We ran r2SCAN on HSE06 geometries on the complex formed by N replacing O and N replacing O (N(O)–N(O)) in c-In2O3 (charge +2, spin 1, about C2 symmetry, nucleus: In with 6 O at 2.12 to 2.23 Å, 4.83 Å from the atom with the most spin, mean of 2 alike) (remark: the isotropic part lacks core polarization) and found that its isotropic hyperfine coupling constant a_iso for ¹¹⁵In is 8.34 MHz and its ¹¹⁵In anisotropic HF coupling A_aniso (A∥ = A_iso + 2A_aniso) is 0.58 MHz. When Re on Ga's site in InGaZnO4 in P2/m (Ga and Zn ordered in rows, charge +2, spin 1, about Cs symmetry, nucleus: In with 6 O at 2.15 to 2.31 Å, 3.69 Å from the atom with the most spin) is calculated with r2SCAN on HSE06 geometries (remark: the isotropic part lacks core polarization), the isotropic hyperfine coupling constant a_iso for ¹¹⁵In is 34.6 MHz and the ¹¹⁵In anisotropic HF coupling A_aniso (A∥ = A_iso + 2A_aniso) is 2.06 MHz.